Simulation summary

Si0.5Ge0.5(100)-(2×1) with one H per dimer atom, etch step (*Si)2GeF2 + HF(g) + H2O(g) → (*Si)GeF3 + *SiH + H2O(g) (HF breaking the Ge-Si back bond, with H2O as the proton's relay; once the site has reacted with 1 HF), Ge site with initial d(Ge–F) = 1.74, 1.76 Å and d(Ge–Si) = 2.39, 2.39 Å, 1.22 nm² supercell / rev-vdW-DF2//r²SCAN+rVV10 (remark: not checked against measurements; one random arrangement of the alloy) / ΔEco-ads of the two molecules prior to reaction (negative means binding) -0.91 eV / ΔE_rxn (separated reactants → separated products) 0.10 eV / reaction energy ΔE = E(separated products) − E(separated reactants), best site found -0.21 eV / reaction energy from the separated reactants to the adsorbed products, before desorption -0.27 eV
•Si≡Si_3 centre near the interface of Si(001)/SiO2/HfO2, 0.6 Å into the Si from interface 4, the lower (001) face of Si against SiO2, total charge 0, reaction: Si• + HF → Si-F + H / HSE06 + transition-state theory with a kT/h prefactor (remark: one path at one site in one model; the released atom ends up bonded, not free; the reactants have a lower arrangement; not checked against measurements) / log₁₀ of the forward reaction rate (s⁻¹) including zero-point energy at 125 °C -2.2 / log₁₀ of the forward reaction rate (s⁻¹) including zero-point energy at 400 °C 4.2
gas-phase electron-impact dissociative ionization CF2BrI + e⁻ → F⁺ + CFBrI + 2e⁻ / PBE0-D3(BJ)//ωB97X-D3(BJ) / minimum energy thermochemically required for the reaction at 0 K 22.06 eV
an isolated pair of neutral H and Ni atoms, lowest electronic state found, classical scattering by the repulsive part of the potential, by centre-of-mass energy / scalar-relativistic ωB97M-V (remark: not checked against measurements) / diffusion cross-section Q⁽¹⁾ at E = 100 eV 0.714 Å² / diffusion cross-section Q⁽¹⁾ at E = 300 eV 0.341 Å² / diffusion cross-section Q⁽¹⁾ at E = 1000 eV 0.124 Å² / diffusion cross-section Q⁽¹⁾ at E = 3000 eV 0.0368 Å²
bare Pt(111), MoO2Cl2 adsorbed on a full inhibitor layer of trimethoxy(propyl)silane (bound by Si(nPr)(OMe)3 → SiC6H15O3* + ½ H2; 1.8 per nm²), 1.67 nm² cell / transition-state theory on optB88-vdW//r²SCAN+rVV10 (remark: not checked against measurements; with estimated vibrations) / activation energy of non-dissociative desorption at 400 °C (Arrhenius) 0.48 eV / log10(k_des/s⁻¹) for molecular desorption at 250 °C 11.8 / log10(k_des/s⁻¹) for molecular desorption at 400 °C 12.9
a-InGaZnO4, O atom (bonded to 1 In, 2 Ga and 1 Zn; 2.78 Å from the defect) at interstitial H (charge -1; as a hydroxyl; nearest metals Zn at 2.3 Å, Ga at 2.3 Å, In at 2.6 Å, Ga at 2.7 Å and Ga at 3.2 Å) / HSE06 on r²SCAN geometries (remark: such values missed their lab check; a learned potential made the glass; it may ionize in a larger cell; metals trap two of the electrons, and in HSE06 such forms are almost never as stable as charge +1; includes a lasting rearrangement of the glass) / ¹⁷O quadrupolar coupling constant C_Q -2.01 MHz
product complex of the gas-phase ligand exchange Pt(MeCp)(CH3)3 + AlH(CH3)2 → PtH(MeCp)(CH3)2 + Al(CH3)3, calculated as a singlet / ωB97X-D3(BJ) / entropy difference ΔS vs. free reactants (298 K, 1 bar) -192.1 J/(mol K) / platinum–aluminum interatomic distance for the additional bond joining the reactants 2.92 Å / Mayer bond order for the additional inter-reactant Pt-Al bond 0.19 / Hirshfeld charge of the first reactant fragment 0.09 e
AlN (wurtzite), Be content 16.7% and Ge content 16.7% of cation sites, no applied stress, one SQS realization with cell contents Al32Be8Ge8N48 / r2SCAN meta-GGA / static k value perpendicular to the c-axis at fixed strain 8.78 / κ33 (static, fixed strain) 10.05
2×1-reconstructed Si(100) with each dimer atom terminated by one H, reaction Si-H* + SiMe3(NMe2) → Si-NMe2* + SiHMe3 (ligand's swap with surface hydrogen), cell cross-section 1.18 nm² parallel to the surface / RPBE//r²SCAN+rVV10 (remark: not checked against measurements) / adsorption energy before reaction (negative if bound) 0.32 eV / ΔE_rxn from the separated reactants to the separated products 0.19 eV / reaction energy from separated reactants to adsorbed products, before desorption 0.42 eV / E_des of the gaseous product -0.23 eV
BaAg5 [P6/mmm] / r2SCAN meta-GGA (remark: not checked against measurements) / open-sheet share of the Fermi surface area 70 % / closed electron pockets, proportion of FS area 26 % / closed hole pockets, proportion of FS area 4 %
2H-WS2, rhodium atom occupying a tungsten lattice site (Rh_W) / DD-RSH-CAM (remark: a charge may not be stable; a lower state may be missing) / minimum stable charge q_min -2 e
gas-phase reaction SiCl2F2 → SiClF2 + Cl / rev-vdW-DF2//PBE0-D3(BJ) / heat of reaction, ΔH, at 298 K 458.6 kJ/mol